{"formula": "Co at the Σ7 symmetric tilt GB with (321) boundary plane and [-111] rotation axis in fcc Cu", "case": "most stable site, solute coverage of 1 atom per 0.96 nm²", "xc": "r²SCAN", "shortest Co-Cu distance from the solute [angstrom]": 2.45, "Bader partial charge of the Co impurity atom [e]": 0.21, "local magnetic moment of the Co solute from Hirshfeld analysis [μ_B]": 1.85, "V_Voronoi of the Co solute [Å³]": 11.8}
{"formula": "CH3OH(a) → CH3O(a) + H(a) on the Co(0001) facet", "xc": "RPBE//rev-vdW-DF2", "activation barrier relative to the adsorbed reactant [eV]": 0.97, "transition-state energy relative to the gas-phase reactant [eV]": 0.97}